* Ca2LaReO4(PO4)2 (100) [I41/amd]: DFT (r2SCAN) surface energy per unit area 0.45 J m-2